Relaxed structures from a DFT study of Be on C's site next to a vacancy of C in C (Fd-3m)

They can include metastable forms and reference structures, such as a clean host or a free molecule. Learned potentials proposed many of the starting structures, and made any amorphous part.

A periodic cell (BeC254), relaxed in HSEsol:
255
Lattice="-7.0689 7.0689 7.0689 7.0689 -7.0689 7.0689 7.0689 7.0689 -7.0689" pbc="T T T"
C 6.186 6.187 -6.185
C 7.067 5.303 -5.301
C 6.182 4.419 -4.419
C 7.066 3.536 -3.535
C 10.588 3.54 -3.53
C 5.299 5.302 -3.535
C 6.184 2.651 -2.652
C 9.713 2.665 -2.654
C 4.415 4.417 -2.652
C 7.945 4.424 -2.652
C 6.181 6.187 -2.651
C 4.416 7.952 -2.651
C 2.652 9.717 -2.651
C 3.533 1.766 -1.767
C 7.069 1.767 -1.768
C 10.588 1.839 -1.753
C 1.766 3.533 -1.765
C 5.3 3.532 -1.769
C 8.824 3.545 -1.765
C 3.532 5.301 -1.769
C 7.064 5.304 -1.768
C 5.299 7.069 -1.767
C 3.534 8.835 -1.767
C 1.769 10.6 -1.768
C 2.652 0.882 -0.882
C 6.186 0.882 -0.884
C 4.418 2.648 -0.885
C 0.893 2.652 -0.873
C 7.951 2.653 -0.885
C 2.65 4.417 -0.884
C 6.183 4.415 -0.887
C 4.416 6.184 -0.885
C 2.648 7.951 -0.885
C 6.182 7.952 -0.882
C 4.417 9.718 -0.882
C 0.009 -0.002 0.011
C 3.535 -0.001 0.002
C 1.772 1.766 0.007
C 5.302 1.765 0
C 8.84 1.772 -0.005
C 0.001 3.536 0.003
C 3.534 3.531 -0.002
C 7.067 3.533 -0.001
C 1.765 5.301 -0.002
C 5.299 5.296 -0.006
C 3.532 7.067 -0.001
C 7.066 7.067 0
C 1.76 8.835 -0.006
C 5.297 8.833 0.005
C 3.532 10.601 0
C 2.651 -0.883 0.885
C 0.889 0.885 0.89
C 4.419 0.882 0.885
C 7.956 0.883 0.879
C 11.489 0.887 0.88
C 6.185 2.649 0.883
C -0.883 2.652 0.886
C 2.653 2.65 0.887
C 9.72 2.653 0.884
C 0.884 4.419 0.886
C 4.418 4.412 0.878
C 7.952 4.416 0.883
C -0.886 6.189 0.887
C 2.648 6.183 0.881
C 6.186 6.175 0.873
C 4.413 7.949 0.884
C 0.876 7.954 0.878
C 2.639 9.721 0.873
C 0.88 11.488 0.883
C 3.532 -1.767 1.77
C 1.769 0.001 1.771
C 5.302 -0.002 1.768
C 8.837 -0.001 1.763
C 12.369 0.002 1.766
C 0 1.769 1.77
C 3.536 1.767 1.77
C 7.07 1.766 1.765
C 10.604 1.767 1.766
C -1.767 3.536 1.77
C 1.767 3.534 1.769
C 5.302 3.532 1.766
C 8.836 3.533 1.768
C -0.002 5.303 1.769
C 3.532 5.291 1.757
C 7.07 5.299 1.766
C -1.769 7.072 1.77
C 1.755 7.067 1.757
C 5.296 7.055 1.762
C -0.003 8.837 1.766
C 3.519 8.832 1.762
C 1.763 10.605 1.766
C 2.639 -2.64 2.65
C 7.949 -0.888 2.65
C 11.484 -0.883 2.649
C 9.719 0.882 2.649
C 2.652 4.418 2.65
C 6.186 4.416 2.65
C 0.882 6.187 2.65
C 4.421 6.18 2.637
C 6.198 7.881 2.637
C 2.644 7.956 2.637
C 0.881 9.721 2.65
C 4.346 9.733 2.638
C 0.88 -0.88 2.652
C 4.417 -0.885 2.653
C -0.885 0.885 2.651
C 2.652 0.884 2.654
C 6.185 0.882 2.65
C 7.952 2.649 2.65
C -2.65 2.651 2.651
C 0.884 2.652 2.653
C 4.418 2.651 2.652
C -0.884 4.419 2.653
C -2.651 6.187 2.654
C -0.885 7.954 2.652
C 10.6 -3.535 3.534
C 1.76 -1.761 3.536
C 5.297 -1.772 3.538
C 8.83 -1.772 3.534
C -0.003 0.003 3.536
C 3.534 0 3.536
C 7.067 -0.002 3.534
C 10.601 -0.001 3.533
C -1.768 1.768 3.535
C 1.767 1.769 3.537
C 5.301 1.767 3.534
C 8.836 1.765 3.533
C -3.533 3.532 3.536
C 0.001 3.537 3.536
C 3.535 3.536 3.535
C 7.069 3.532 3.534
C -1.767 5.302 3.537
C 1.771 5.307 3.53
C 5.304 5.302 3.531
C -3.535 7.069 3.536
C 0 7.071 3.535
C 3.519 7.055 3.463
C 7.073 7.055 3.539
C -1.769 8.837 3.534
C 1.766 8.84 3.531
Be 4.858 8.394 3.977
C 9.717 -4.42 4.419
C 4.413 -2.651 4.422
C 7.946 -2.656 4.423
C 2.648 -0.881 4.42
C 6.182 -0.885 4.419
C 9.716 -0.886 4.417
C 0.882 0.885 4.42
C 4.416 0.884 4.419
C 7.951 0.882 4.417
C -0.884 2.652 4.42
C 2.65 2.653 4.42
C 6.184 2.651 4.417
C -2.65 4.417 4.42
C 0.887 4.423 4.419
C 4.42 4.423 4.415
C 7.957 4.412 4.417
C -4.417 6.184 4.42
C -0.882 6.186 4.42
C 2.676 6.211 4.405
C 6.198 6.18 4.415
C -2.652 7.952 4.419
C 0.887 7.956 4.415
C 6.198 -4.404 4.49
C 7.073 -5.306 5.316
C 5.296 -3.529 5.316
C 3.532 -1.766 5.304
C 7.066 -1.767 5.304
C 1.765 0.002 5.303
C 5.299 0 5.302
C 8.834 -0.001 5.3
C -0.002 1.769 5.304
C 3.532 1.769 5.303
C 7.066 1.767 5.299
C -1.767 3.534 5.304
C 1.768 3.539 5.303
C 5.301 3.536 5.3
C -3.534 5.301 5.303
C 0.003 5.303 5.303
C 3.544 5.316 5.291
C 7.078 5.291 5.304
C -5.301 7.067 5.304
C -1.767 7.068 5.303
C 1.781 7.08 5.291
C 5.372 7.055 5.316
C 6.198 -6.181 6.191
C 4.421 -4.404 6.191
C 2.648 -2.648 6.188
C 6.186 -2.64 6.196
C 0.881 -0.883 6.185
C 4.416 -0.881 6.187
C 7.95 -0.883 6.185
C 2.647 0.885 6.188
C 6.181 0.884 6.184
C 0.881 2.652 6.19
C 4.416 2.653 6.185
C 7.949 2.65 6.182
C -4.418 4.417 6.185
C -0.883 4.416 6.19
C 2.654 4.427 6.181
C 6.186 4.418 6.184
C -6.183 6.183 6.188
C -2.651 6.183 6.188
C 0.892 6.19 6.181
C 4.431 6.211 6.16
C 2.676 7.966 6.16
C 5.304 -5.298 7.069
C 3.532 -3.524 7.08
C 1.765 -1.765 7.07
C 5.299 -1.761 7.075
C 3.532 0.002 7.07
C 7.064 0.001 7.067
C 1.761 1.768 7.074
C 5.299 1.769 7.069
C -0.006 3.53 7.079
C 3.532 3.539 7.067
C 7.067 3.534 7.068
C -5.301 5.301 7.07
C -1.768 5.297 7.074
C 1.769 5.304 7.067
C 5.305 5.307 7.064
C 0.003 7.068 7.067
C 3.544 7.08 7.055
C 4.416 4.423 7.948
C 2.654 6.19 7.944
C 4.418 -2.645 7.959
C 2.65 -0.883 7.954
C 0.877 0.879 7.958
C 4.415 0.885 7.954
C -0.896 2.64 7.967
C 2.645 2.652 7.955
C 6.182 2.652 7.952
C -2.657 4.413 7.958
C 0.88 4.416 7.955
C -0.883 6.181 7.955
C 3.534 -1.765 8.84
C 1.766 -0.002 8.838
C 3.531 1.769 8.837
C 1.757 3.53 8.841
C 5.299 3.537 8.834
C -0.006 5.292 8.841
C 3.532 5.303 8.832
C -0.027 1.753 8.863
C -1.782 3.508 8.863
C 2.653 -2.653 9.721
C 0.893 -0.894 9.719
C 2.648 0.884 9.722
C 0.868 2.64 9.731
C 4.415 2.652 9.719
C -0.896 4.404 9.731
C 2.645 4.416 9.719
C 1.772 -1.773 10.605
C 1.762 1.764 10.607
C -0.027 3.508 10.618
C 0.882 0.88 11.491

A periodic cell (BeC254, charge -1, net moment 1 μB), relaxed in HSEsol:
255
Lattice="-7.0689 7.0689 7.0689 7.0689 -7.0689 7.0689 7.0689 7.0689 -7.0689" pbc="T T T"
C 7.066 5.304 -5.303
C 6.183 4.42 -4.42
C 7.067 3.537 -3.536
C 10.584 3.547 -3.534
C 5.299 5.303 -3.536
C 4.416 4.417 -2.653
C 7.944 4.427 -2.651
C 6.181 6.188 -2.652
C 4.417 7.952 -2.651
C 2.653 9.717 -2.651
C 9.712 2.669 -2.647
C 7.07 1.768 -1.769
C 1.766 3.533 -1.766
C 5.301 3.531 -1.772
C 8.822 3.549 -1.767
C 3.533 5.301 -1.769
C 7.064 5.305 -1.769
C 1.767 7.068 -1.768
C 5.3 7.07 -1.767
C 3.535 8.835 -1.766
C 1.77 10.6 -1.768
C 10.56 1.855 -1.724
C 2.651 0.882 -0.883
C 9.735 0.903 -0.899
C 0.892 2.65 -0.875
C 4.417 2.648 -0.886
C 7.95 2.654 -0.884
C 2.65 4.417 -0.885
C 6.183 4.413 -0.89
C 0.883 6.186 -0.884
C 4.417 6.183 -0.886
C 2.65 7.951 -0.884
C 6.184 7.952 -0.881
C 4.419 9.718 -0.88
C 0.004 0.001 0.004
C 3.535 -0.001 0
C 1.772 1.768 0.005
C 5.302 1.765 -0.001
C 8.834 1.771 0.001
C 0.001 3.537 0.003
C 3.535 3.531 -0.003
C 7.067 3.532 -0.002
C 1.767 5.302 -0.001
C 5.303 5.29 -0.011
C 3.536 7.069 0.001
C 7.068 7.065 -0.002
C 1.762 8.836 -0.005
C 5.299 8.833 0.008
C 3.533 10.602 0.001
C 2.651 -0.883 0.884
C 13.254 -0.88 0.881
C 0.886 0.886 0.886
C 4.419 0.882 0.884
C 7.953 0.884 0.883
C 11.489 0.887 0.877
C 2.654 2.65 0.886
C 6.185 2.649 0.883
C -0.884 2.652 0.883
C 9.72 2.654 0.886
C 0.884 4.419 0.886
C 4.419 4.411 0.877
C 7.954 4.414 0.882
C -0.884 6.191 0.889
C 2.651 6.184 0.883
C 6.185 6.167 0.866
C 4.42 7.947 0.889
C 0.881 7.955 0.88
C 2.642 9.719 0.875
C 0.881 11.488 0.883
C 3.531 -1.766 1.77
C 1.767 0.002 1.769
C 5.302 -0.002 1.768
C 8.837 -0.001 1.764
C 12.369 0.002 1.764
C 0 1.769 1.767
C 3.536 1.767 1.769
C 7.069 1.766 1.767
C 10.605 1.767 1.765
C -1.766 3.537 1.769
C 1.768 3.535 1.768
C 5.303 3.531 1.765
C 8.838 3.532 1.768
C 0.001 5.304 1.769
C 3.536 5.292 1.758
C 7.073 5.294 1.762
C 5.318 7.042 1.75
C -1.767 7.073 1.771
C 1.763 7.069 1.763
C 0 8.838 1.767
C 3.523 8.839 1.766
C 1.764 10.606 1.766
C 7.95 -0.888 2.65
C 11.485 -0.883 2.648
C 9.72 0.883 2.649
C 2.654 4.419 2.649
C 6.188 4.415 2.648
C 4.428 6.18 2.636
C 6.196 7.872 2.64
C 2.659 7.961 2.645
C 2.637 -2.637 2.654
C 0.878 -0.878 2.651
C 4.417 -0.885 2.653
C -0.885 0.886 2.65
C 2.651 0.885 2.652
C 6.185 0.882 2.651
C 7.953 2.649 2.651
C -2.649 2.65 2.651
C 0.884 2.652 2.652
C 4.419 2.65 2.651
C -0.882 4.42 2.653
C -2.65 6.188 2.655
C 0.886 6.188 2.651
C -0.883 7.955 2.652
C 0.884 9.721 2.651
C 4.347 9.739 2.655
C 1.758 -1.758 3.534
C 5.297 -1.771 3.539
C 8.831 -1.771 3.535
C -0.004 0.004 3.534
C 3.534 0.001 3.535
C 7.068 -0.002 3.534
C 10.602 -0.001 3.533
C -1.767 1.768 3.535
C 1.767 1.769 3.536
C 5.301 1.767 3.534
C 8.837 1.765 3.534
C -3.53 3.531 3.535
C 0.003 3.538 3.536
C 3.536 3.536 3.534
C 7.071 3.531 3.533
C -1.766 5.303 3.537
C 1.775 5.309 3.531
C 5.307 5.299 3.529
C 7.085 7.042 3.518
C -3.535 7.07 3.536
C 0.003 7.071 3.535
C 3.539 7.052 3.471
C -1.768 8.837 3.533
C 1.772 8.841 3.535
Be 5.043 8.505 3.792
C 7.945 -2.656 4.42
C 4.413 -2.649 4.423
C 2.648 -0.88 4.419
C 6.183 -0.885 4.419
C 9.717 -0.886 4.417
C 0.882 0.886 4.419
C 4.417 0.885 4.419
C 7.952 0.882 4.417
C -0.882 2.652 4.42
C 2.651 2.653 4.419
C 6.185 2.65 4.417
C -2.649 4.417 4.42
C 0.889 4.424 4.419
C 4.422 4.422 4.414
C 7.959 4.411 4.416
C -4.416 6.183 4.419
C -0.881 6.186 4.42
C 2.682 6.213 4.406
C 6.2 6.18 4.407
C -2.651 7.952 4.418
C 0.89 7.956 4.415
C -0.884 9.719 4.415
C 6.181 -4.399 4.488
C 7.07 -5.299 5.313
C 5.301 -3.522 5.321
C 3.532 -1.764 5.304
C 7.066 -1.766 5.305
C 1.766 0.002 5.302
C 5.3 0.001 5.302
C -0.001 1.769 5.305
C 3.533 1.769 5.302
C 7.067 1.767 5.3
C -1.766 3.534 5.305
C 1.768 3.538 5.304
C 5.301 3.536 5.3
C -3.533 5.301 5.303
C 0.004 5.304 5.304
C 3.544 5.314 5.292
C 7.078 5.292 5.3
C -1.766 7.068 5.303
C 1.783 7.081 5.293
C 5.365 7.052 5.297
C -3.536 8.835 5.301
C 6.191 -6.177 6.177
C 4.414 -4.4 6.193
C 2.648 -2.645 6.188
C 6.182 -2.637 6.199
C 0.882 -0.882 6.184
C 4.417 -0.88 6.188
C 2.649 0.886 6.186
C 6.183 0.885 6.185
C 7.95 2.65 6.182
C 0.881 2.652 6.191
C 4.417 2.653 6.185
C -4.417 4.417 6.185
C -0.882 4.416 6.191
C 2.655 4.427 6.181
C 6.187 4.419 6.182
C -6.185 6.184 6.184
C -2.65 6.183 6.187
C 0.893 6.19 6.181
C 4.43 6.213 6.153
C -0.882 7.951 6.185
C 5.3 -5.297 7.063
C 3.533 -3.52 7.082
C 1.766 -1.765 7.07
C 5.302 -1.758 7.078
C 3.534 0.002 7.07
C 7.067 0.002 7.069
C 1.764 1.765 7.072
C 5.3 1.769 7.069
C -0.007 3.528 7.081
C 3.532 3.538 7.068
C 7.067 3.535 7.068
C -5.301 5.302 7.069
C -1.768 5.298 7.074
C 1.769 5.304 7.067
C 5.304 5.308 7.061
C 0.003 7.068 7.068
C 3.543 7.081 7.053
C 4.417 4.424 7.947
C 2.655 6.19 7.943
C 4.418 -2.642 7.961
C 2.652 -0.882 7.954
C 0.88 0.882 7.956
C 4.416 0.886 7.954
C -0.894 2.637 7.973
C 2.645 2.652 7.954
C 6.184 2.652 7.952
C -2.653 4.413 7.959
C 0.88 4.415 7.956
C -0.883 6.181 7.954
C 3.536 -1.764 8.841
C 1.769 -0.004 8.836
C 3.531 1.769 8.837
C 1.755 3.528 8.842
C 5.3 3.538 8.833
C -0.006 5.293 8.842
C 3.532 5.304 8.832
C -0.022 1.74 8.858
C -1.786 3.511 8.864
C 2.657 -2.656 9.722
C 0.901 -0.902 9.72
C 2.648 0.883 9.721
C 0.863 2.637 9.73
C 4.416 2.652 9.718
C -0.895 4.404 9.731
C 2.645 4.416 9.718
C 1.778 -1.779 10.602
C 1.759 1.764 10.606
C -0.029 3.511 10.621
C 3.531 3.534 10.602
C 0.878 0.878 11.484
C 2.647 2.649 11.486
C 1.766 0 12.369

A periodic cell (BeC254, charge -2, net moment 2 μB), relaxed in HSEsol:
255
Lattice="-7.0689 7.0689 7.0689 7.0689 -7.0689 7.0689 7.0689 7.0689 -7.0689" pbc="T T T"
C 6.186 6.188 -6.185
C 7.065 5.304 -5.302
C 6.183 4.419 -4.419
C 9.703 4.433 -4.414
C 7.067 3.536 -3.536
C 10.581 3.546 -3.547
C 5.299 5.303 -3.536
C 9.718 2.664 -2.652
C 4.415 4.417 -2.653
C 7.945 4.426 -2.651
C 6.181 6.188 -2.651
C 4.417 7.952 -2.651
C 2.652 9.717 -2.651
C 1.767 3.534 -1.763
C 5.301 3.531 -1.771
C 8.826 3.544 -1.77
C 3.533 5.302 -1.768
C 7.064 5.304 -1.769
C 5.299 7.07 -1.767
C 3.534 8.835 -1.767
C 1.768 10.6 -1.769
C 10.578 1.839 -1.743
C 2.652 0.883 -0.882
C 6.187 0.883 -0.884
C 0.898 2.647 -0.868
C 4.417 2.648 -0.886
C 7.952 2.653 -0.885
C 2.651 4.417 -0.884
C 6.183 4.413 -0.89
C 4.416 6.184 -0.885
C 2.648 7.952 -0.885
C 6.183 7.953 -0.88
C 4.417 9.718 -0.88
C 0.008 0.003 0.009
C 3.535 0 0.001
C 1.776 1.769 0.011
C 5.302 1.765 0
C 8.838 1.768 -0.003
C 0.002 3.538 0.006
C 3.536 3.531 -0.002
C 7.068 3.532 -0.002
C 1.767 5.302 0
C 5.302 5.291 -0.01
C 3.534 7.07 0.001
C 7.067 7.065 -0.001
C 1.756 8.838 -0.01
C 5.297 8.833 0.008
C 3.53 10.603 -0.001
C 2.651 -0.883 0.885
C 0.89 0.884 0.891
C 4.419 0.882 0.885
C 7.954 0.884 0.882
C 11.489 0.887 0.877
C 2.656 2.649 0.889
C 6.185 2.65 0.883
C -0.884 2.652 0.883
C 9.721 2.653 0.883
C 0.884 4.419 0.887
C 4.418 4.411 0.877
C 7.953 4.415 0.883
C -0.886 6.192 0.889
C 2.649 6.185 0.881
C 6.181 6.17 0.869
C 0.876 7.953 0.877
C 4.415 7.951 0.889
C 2.634 9.716 0.869
C 0.88 11.488 0.883
C 3.53 -1.766 1.768
C 1.768 0.002 1.771
C 5.301 -0.003 1.768
C 8.836 -0.002 1.764
C 12.369 0.002 1.765
C 0 1.769 1.769
C 3.538 1.767 1.771
C 7.069 1.765 1.766
C 10.604 1.767 1.765
C -1.767 3.536 1.769
C 1.769 3.535 1.77
C 5.302 3.533 1.766
C 8.837 3.532 1.767
C -0.001 5.304 1.77
C 3.537 5.293 1.758
C 7.071 5.296 1.764
C 5.313 7.048 1.756
C -1.768 7.073 1.771
C 1.757 7.072 1.758
C -0.002 8.838 1.766
C 3.512 8.849 1.756
C 1.761 10.607 1.764
C 11.485 -0.883 2.648
C 9.719 0.883 2.648
C 2.652 4.419 2.649
C 0.883 6.188 2.649
C 4.418 6.184 2.639
C 6.197 7.876 2.638
C 2.649 7.954 2.639
C 4.34 9.733 2.638
C 0.878 -0.877 2.653
C 4.417 -0.886 2.653
C 7.95 -0.888 2.65
C -0.886 0.886 2.651
C 2.652 0.884 2.654
C 6.185 0.882 2.651
C -2.65 2.65 2.651
C 7.952 2.65 2.65
C 0.883 2.652 2.653
C 4.419 2.651 2.652
C -0.884 4.419 2.653
C 6.185 4.419 2.65
C -2.652 6.188 2.654
C 7.966 6.17 2.655
C -0.884 7.955 2.652
C 0.883 9.721 2.65
C 10.599 -3.535 3.534
C 1.756 -1.757 3.533
C 5.297 -1.774 3.538
C 8.833 -1.769 3.537
C -0.005 0.004 3.535
C 3.534 0 3.536
C 7.067 -0.003 3.534
C 10.602 0 3.534
C -1.768 1.768 3.535
C 1.767 1.769 3.537
C 5.301 1.767 3.534
C 8.836 1.765 3.533
C -3.531 3.531 3.535
C 0 3.536 3.537
C 3.535 3.537 3.535
C 7.069 3.533 3.533
C -1.767 5.303 3.537
C 1.769 5.305 3.534
C 5.303 5.307 3.532
C 3.509 7.045 3.463
C 7.079 7.048 3.522
C -3.536 7.07 3.536
C 0.002 7.071 3.535
C -1.768 8.837 3.534
C 1.772 8.839 3.532
C 7.047 -3.555 3.56
Be 5.103 8.638 3.733
C 9.716 -4.42 4.418
C 4.415 -2.656 4.42
C 7.949 -2.654 4.419
C 2.648 -0.882 4.419
C 6.183 -0.886 4.418
C 9.718 -0.884 4.417
C 0.882 0.886 4.42
C 4.417 0.884 4.419
C 7.95 0.882 4.416
C -0.884 2.651 4.42
C 2.651 2.654 4.419
C 6.183 2.651 4.416
C -2.65 4.417 4.42
C 0.885 4.421 4.418
C 4.42 4.425 4.415
C 7.959 4.411 4.418
C -4.417 6.184 4.419
C -0.882 6.186 4.419
C 2.672 6.208 4.401
C 6.197 6.184 4.417
C -2.652 7.952 4.419
C 0.889 7.956 4.415
C -0.884 9.719 4.416
C 6.197 -4.405 4.495
C 7.079 -5.289 5.323
C 5.313 -3.523 5.323
C 3.534 -1.768 5.301
C 7.067 -1.766 5.306
C 1.766 0.001 5.302
C 5.299 0 5.301
C 8.835 0 5.301
C -0.002 1.768 5.305
C 3.533 1.769 5.302
C 7.064 1.768 5.298
C -1.767 3.534 5.305
C 1.767 3.538 5.304
C 5.3 3.537 5.3
C -3.534 5.302 5.302
C 0.003 5.303 5.304
C 3.543 5.317 5.292
C 7.077 5.293 5.299
C 5.372 7.045 5.326
C -1.767 7.069 5.302
C 1.782 7.079 5.292
C -3.536 8.835 5.301
C 0.002 8.836 5.3
C 6.197 -6.184 6.187
C 4.418 -4.405 6.187
C 2.649 -2.648 6.186
C 6.181 -2.636 6.201
C 0.881 -0.882 6.185
C 4.416 -0.882 6.187
C 7.95 -0.883 6.185
C 2.649 0.886 6.186
C 6.181 0.884 6.183
C 7.947 2.649 6.179
C 0.881 2.652 6.19
C 4.416 2.654 6.185
C -4.418 4.417 6.185
C -0.884 4.417 6.19
C 2.655 4.427 6.181
C 6.186 4.419 6.183
C -6.184 6.185 6.186
C -2.65 6.185 6.186
C 0.892 6.19 6.181
C 4.434 6.208 6.163
C 2.672 7.97 6.163
C 5.303 -5.299 7.064
C 3.537 -3.525 7.078
C 1.767 -1.766 7.069
C 5.302 -1.757 7.08
C 3.533 0.001 7.069
C 7.064 0.002 7.067
C 1.764 1.765 7.071
C 5.299 1.769 7.068
C -0.008 3.528 7.08
C 3.532 3.538 7.068
C 7.065 3.535 7.067
C -5.302 5.302 7.069
C -1.77 5.3 7.071
C 1.768 5.303 7.068
C 5.301 5.305 7.066
C 0.003 7.067 7.068
C 3.543 7.079 7.053
C 2.655 6.19 7.944
C 4.418 -2.643 7.96
C 2.651 -0.882 7.954
C 0.88 0.883 7.956
C 4.415 0.886 7.954
C -0.896 2.639 7.972
C 2.645 2.652 7.954
C 6.183 2.652 7.952
C -2.652 4.415 7.956
C 0.879 4.415 7.956
C 4.417 4.421 7.95
C -0.884 6.181 7.954
C 3.536 -1.765 8.84
C 1.767 -0.003 8.837
C 3.53 1.768 8.837
C 1.755 3.528 8.843
C 5.299 3.536 8.835
C -0.008 5.291 8.843
C 3.532 5.303 8.833
C -0.022 1.742 8.857
C -1.794 3.514 8.857
C 2.656 -2.656 9.722
C 2.647 0.884 9.722
C 0.863 2.639 9.731
C 4.415 2.651 9.719
C -0.896 4.399 9.731
C 2.645 4.417 9.719
C 1.776 -1.777 10.602
C 1.759 1.764 10.607
C 0.877 0.882 11.489
C 1.765 0.001 12.37
